[DFT-r2SCAN] La3AlCrS7(10-1) surface (P2_1), 0.5 S (out of LaS) termination above a half-occupied layer of Cr, S, S, LaS0.5 (out of LaS) and LaS: surface energy = 0.76 J/m2
[r²SCAN+rVV10] C7H3AgN2O6(010) surface (P2_1/c), O termination above ON: surface energy = 0.18 J/m2
[r²SCAN+rVV10] Ca2MgSb2(010) surface (Cmc2_1), Ca termination above Sb: surface energy = 0.80 J/m2
[DFT-r2SCAN] MnPt8(110) surface (I4/mmm), 3 Pt termination above MnPt2: surface energy = 1.98 J/m2